{"compound": "Cd–Au pair (neutral atoms, isolated)", "system": "lowest state found, head-on (180° c.m. scattering), c.m. energies", "method": "scalar-relativistic CCSD(T)", "remark": "not checked against measurements", "distance of closest approach at 1 eV [angstrom]": 2.105, "distance of closest approach at 3 eV [angstrom]": 1.981, "distance of closest approach at 10 eV [angstrom]": 1.776, "distance of closest approach at 30 eV [angstrom]": 1.547, "distance of closest approach at 100 eV [angstrom]": 1.268, "distance of closest approach at 300 eV [angstrom]": 1.008}
{"compound": "an isolated pair of neutral N and Pt atoms", "system": "lowest electronic state found, head-on collision, by centre-of-mass energy", "method": "scalar-relativistic LDA", "remark": "not checked against measurements", "distance of closest approach at 300 eV [angstrom]": 0.669, "distance of closest approach at 1000 eV [angstrom]": 0.4697, "distance of closest approach at 3000 eV [angstrom]": 0.3162}
{"compound": "Cr–Mn pair (neutral atoms, isolated)", "system": "lowest state found, head-on (180° c.m. scattering), c.m. energies", "method": "scalar-relativistic ωB97M-V", "remark": "not checked against measurements", "distance of closest approach at 1000 eV [angstrom]": 0.509, "distance of closest approach at 3000 eV [angstrom]": 0.3456}
{"compound": "an isolated pair of neutral H and N atoms", "system": "lowest electronic state found, head-on collision, by centre-of-mass energy", "method": "scalar-relativistic r2SCAN", "remark": "not checked against measurements", "distance of closest approach at 1000 eV [angstrom]": 0.0700}
{"compound": "Na–Re pair (neutral atoms, isolated)", "system": "lowest state found, head-on (180° c.m. scattering), c.m. energies", "method": "scalar-relativistic ωB97M-V", "remark": "not checked against measurements", "distance of closest approach at 300 eV [angstrom]": 0.745, "distance of closest approach at 1000 eV [angstrom]": 0.530, "distance of closest approach at 3000 eV [angstrom]": 0.3641}
{"compound": "Be–Sc pair (neutral atoms, isolated)", "system": "lowest state found, head-on (180° c.m. scattering), c.m. energies", "method": "scalar-relativistic Hartree-Fock", "remark": "not checked against measurements", "distance of closest approach at 1 eV [angstrom]": 2.144, "distance of closest approach at 3 eV [angstrom]": 1.733, "distance of closest approach at 10 eV [angstrom]": 1.281, "distance of closest approach at 30 eV [angstrom]": 0.967, "distance of closest approach at 100 eV [angstrom]": 0.698, "distance of closest approach at 300 eV [angstrom]": 0.4625}
{"compound": "an isolated pair of neutral V and Y atoms", "system": "lowest electronic state found, head-on collision, by centre-of-mass energy", "method": "scalar-relativistic CCSD(T)", "remark": "not checked against measurements; less sure, as one determinant describes the pair poorly", "distance of closest approach at 1 eV [angstrom]": 1.833, "distance of closest approach at 3 eV [angstrom]": 1.698}
{"compound": "Be–Ni pair (neutral atoms, isolated)", "system": "lowest state found, head-on (180° c.m. scattering), c.m. energies", "method": "scalar-relativistic Hartree-Fock", "remark": "not checked against measurements", "distance of closest approach at 3 eV [angstrom]": 1.597, "distance of closest approach at 10 eV [angstrom]": 1.200, "distance of closest approach at 30 eV [angstrom]": 0.898, "distance of closest approach at 100 eV [angstrom]": 0.661, "distance of closest approach at 300 eV [angstrom]": 0.4671, "distance of closest approach at 1000 eV [angstrom]": 0.2917}
{"compound": "Zr–Pb pair (neutral atoms, isolated)", "system": "lowest state found, head-on (180° c.m. scattering), c.m. energies", "method": "scalar-relativistic CCSD(T)", "remark": "not checked against measurements; lacks spin-orbit coupling, which matters here", "distance of closest approach at 1 eV [angstrom]": 2.146, "distance of closest approach at 3 eV [angstrom]": 2.045, "distance of closest approach at 30 eV [angstrom]": 1.573, "distance of closest approach at 100 eV [angstrom]": 1.262}
{"compound": "Fe–Pt pair (neutral atoms, isolated)", "system": "lowest state found, head-on (180° c.m. scattering), c.m. energies", "method": "scalar-relativistic MP2", "remark": "not checked against measurements; lacks spin-orbit coupling, which matters here; far from CCSD(T), as second order isn't enough", "distance of closest approach at 30 eV [angstrom]": 1.307}
{"compound": "Sr–Y pair (neutral atoms, isolated)", "system": "lowest state found, head-on (180° c.m. scattering), c.m. energies", "method": "scalar-relativistic MP2", "remark": "not checked against measurements", "distance of closest approach at 30 eV [angstrom]": 1.523, "distance of closest approach at 100 eV [angstrom]": 1.191, "distance of closest approach at 300 eV [angstrom]": 0.909, "distance of closest approach at 1000 eV [angstrom]": 0.641}
{"compound": "Sn–Bi pair (neutral atoms, isolated)", "system": "lowest state found, head-on (180° c.m. scattering), c.m. energies", "method": "scalar-relativistic Hartree-Fock", "remark": "not checked against measurements", "distance of closest approach at 300 eV [angstrom]": 1.050, "distance of closest approach at 1000 eV [angstrom]": 0.785, "distance of closest approach at 3000 eV [angstrom]": 0.575}
{"compound": "S–Sc pair (neutral atoms, isolated)", "system": "lowest state found, head-on (180° c.m. scattering), c.m. energies", "method": "scalar-relativistic LDA", "remark": "not checked against measurements", "distance of closest approach at 1000 eV [angstrom]": 0.4518, "distance of closest approach at 3000 eV [angstrom]": 0.2944}
{"compound": "an isolated pair of neutral As and Sn atoms", "system": "lowest electronic state found, head-on collision, by centre-of-mass energy", "method": "scalar-relativistic LDA", "remark": "not checked against measurements", "distance of closest approach at 1 eV [angstrom]": 1.807, "distance of closest approach at 3 eV [angstrom]": 1.739, "distance of closest approach at 10 eV [angstrom]": 1.592, "distance of closest approach at 30 eV [angstrom]": 1.386, "distance of closest approach at 100 eV [angstrom]": 1.124, "distance of closest approach at 300 eV [angstrom]": 0.896}
{"compound": "In–Os pair (neutral atoms, isolated)", "system": "lowest state found, head-on (180° c.m. scattering), c.m. energies", "method": "scalar-relativistic MP2", "remark": "not checked against measurements; lacks spin-orbit coupling, which matters here; less sure, as one determinant describes the pair poorly", "distance of closest approach at 1 eV [angstrom]": 2.045, "distance of closest approach at 3 eV [angstrom]": 1.939, "distance of closest approach at 30 eV [angstrom]": 1.521}
{"compound": "Fe–Br pair (neutral atoms, isolated)", "system": "lowest state found, head-on (180° c.m. scattering), c.m. energies", "method": "scalar-relativistic r2SCAN", "remark": "not checked against measurements", "distance of closest approach at 1000 eV [angstrom]": 0.565, "distance of closest approach at 3000 eV [angstrom]": 0.3928}
{"compound": "Rh–Hg pair (neutral atoms, isolated)", "system": "lowest state found, head-on (180° c.m. scattering), c.m. energies", "method": "scalar-relativistic CCSD(T)", "remark": "not checked against measurements", "distance of closest approach at 1 eV [angstrom]": 2.152, "distance of closest approach at 3 eV [angstrom]": 2.007, "distance of closest approach at 10 eV [angstrom]": 1.777, "distance of closest approach at 30 eV [angstrom]": 1.531, "distance of closest approach at 100 eV [angstrom]": 1.246}
{"compound": "an isolated pair of neutral Pd and Au atoms", "system": "lowest electronic state found, head-on collision, by centre-of-mass energy", "method": "scalar-relativistic LDA", "remark": "not checked against measurements", "distance of closest approach at 1000 eV [angstrom]": 0.743, "distance of closest approach at 3000 eV [angstrom]": 0.547}
{"compound": "an isolated pair of neutral Sc and Cu atoms", "system": "lowest electronic state found, head-on collision, by centre-of-mass energy", "method": "scalar-relativistic LDA", "remark": "not checked against measurements", "distance of closest approach at 1 eV [angstrom]": 1.658, "distance of closest approach at 3 eV [angstrom]": 1.556, "distance of closest approach at 10 eV [angstrom]": 1.372, "distance of closest approach at 30 eV [angstrom]": 1.168, "distance of closest approach at 100 eV [angstrom]": 0.925, "distance of closest approach at 300 eV [angstrom]": 0.707}
{"compound": "an isolated pair of neutral Mo and Ir atoms", "system": "lowest electronic state found, head-on collision, by centre-of-mass energy", "method": "scalar-relativistic PBE0", "remark": "not checked against measurements", "distance of closest approach at 300 eV [angstrom]": 0.951, "distance of closest approach at 1000 eV [angstrom]": 0.723, "distance of closest approach at 3000 eV [angstrom]": 0.530}
{"compound": "In–Tl pair (neutral atoms, isolated)", "system": "lowest state found, head-on (180° c.m. scattering), c.m. energies", "method": "scalar-relativistic LDA", "remark": "not checked against measurements", "distance of closest approach at 300 eV [angstrom]": 1.023, "distance of closest approach at 1000 eV [angstrom]": 0.767, "distance of closest approach at 3000 eV [angstrom]": 0.564}
{"compound": "Mg–Cs pair (neutral atoms, isolated)", "system": "lowest state found, head-on (180° c.m. scattering), c.m. energies", "method": "scalar-relativistic MP2", "remark": "not checked against measurements", "distance of closest approach at 1000 eV [angstrom]": 0.541, "distance of closest approach at 3000 eV [angstrom]": 0.3618}
{"compound": "Pd–Os pair (neutral atoms, isolated)", "system": "lowest state found, head-on (180° c.m. scattering), c.m. energies", "method": "scalar-relativistic PBE0", "remark": "not checked against measurements; lacks spin-orbit coupling, which matters here", "distance of closest approach at 1 eV [angstrom]": 1.887, "distance of closest approach at 3 eV [angstrom]": 1.806, "distance of closest approach at 10 eV [angstrom]": 1.639, "distance of closest approach at 30 eV [angstrom]": 1.430, "distance of closest approach at 100 eV [angstrom]": 1.183}
{"compound": "an isolated pair of neutral Be and C atoms", "system": "lowest electronic state found, head-on collision, by centre-of-mass energy", "method": "scalar-relativistic ωB97M-V", "remark": "not checked against measurements", "distance of closest approach at 1 eV [angstrom]": 1.222, "distance of closest approach at 3 eV [angstrom]": 1.133, "distance of closest approach at 10 eV [angstrom]": 0.947, "distance of closest approach at 30 eV [angstrom]": 0.710, "distance of closest approach at 100 eV [angstrom]": 0.4548, "distance of closest approach at 300 eV [angstrom]": 0.2929}